Calculated properties

At the optB88-vdW level, monoclinic HfO2 (P21/c) (-1% uniaxial strain along [001]) shows an effective mass of electrons of 1.24 m_e. At the revPBE level, InAlSb₂ (P4̄m2, tetragonal) (+1% biaxial strain in the (110) plane) shows an effective mass of electrons of 0.04 m_e. At the DFT-LDA level, In₂TeN (Ama2, orthorhombic) shows an effective mass of electrons of 0.42 m_e. At the RPBE level, InGaN₂ (Cm, monoclinic) shows an effective mass of electrons of 0.06 m_e. According to revPBE, GeSi6C7 (R3m) has an effective mass of electrons of 0.43 m_e. According to DFT (PBEsol), CuAlTi₂O₆ (R3, rhombohedral) (remark: doubtful) has an effective mass of electrons of 2.96 m_e. At the r2SCAN meta-GGA level, wurtzite MgSe shows an effective mass of electrons of 0.22 m_e. According to PBE+D3(BJ), B₄N₃P (R3̄m, rhombohedral) (+1.5% shear strain between [1-100] and [11-20]) has an effective mass of electrons of 0.65 m_e. At the r2SCAN+rVV10 level, WMo3S6Se2 (Pmm2) shows an effective mass of electrons of 0.57 m_e. At the DFT (PBEsol) level, GeSi₅N₈ (I4̄, tetragonal) shows an effective mass of electrons of 0.63 m_e. At the DFT-LDA level, beta-Zr₂N₂S (-1.5% uniaxial strain along [1-100]) shows an effective mass of electrons of 0.42 m_e. At the PBE+D3(BJ) level, CsLuS₂O₈ (C2/m, monoclinic) (+1% biaxial strain in the (100) plane) shows an effective mass of electrons of 0.60 m_e. At the PBE+D3(BJ) level, In₂Al₃As₅ (C2, monoclinic) (+2% biaxial strain in the (001) plane, other dimensions held) shows an effective mass of electrons of 0.04 m_e. At the GLLB-SC level, emplectite (CuBiS₂) shows an effective mass of electrons of 0.45 m_e. At the GLLB-SC level, orthorhombic perovskite BaPbO₃ (-1% uniaxial strain along [100]) (remark: doubtful: the differences between the cells may be largely numerical noise or rounding) shows an effective mass of electrons of 0.40 m_e. At the DFT (PBE) level, MgCdZn₂Te₄ (Cm, monoclinic) shows an effective mass of electrons of 0.09 m_e.